crystal; symmetry; theory; calculated bandgap energy [eV]
Ba2Cd3Al; #26; r²SCAN+rVV10; 0.00
LiClO4·H2O; P1; HSE; 7.97
Li2VO3Cl; C2/m; r²SCAN+rVV10; 3.18
Rb2SeBr6; #225; HSE; 2.42
Li2MgSiS4; Pmn21; HSE; 4.50
SbNS2F6; #12; HSE; 3.07
Mg6Ni3Ru; #155; r²SCAN; 0.00
YMgH6; P4/mmm; r²SCAN; 0.00
Li4BaBi2; #166; HSE; 0.86
NaLiPdH4; #47; HSE; 0.71
LiAgSe; #215; r²SCAN; 1.13
Th2PaIr3Pd2; #63; r²SCAN; 0.00
Al2PbAs2S; #186; HSE; 1.46
NaMn4O8; P1; r²SCAN+U; 0.54
KNa2Cu3Te3; #129; r²SCAN+rVV10; 1.19
RbBeP; Pmn21; HSE; 1.75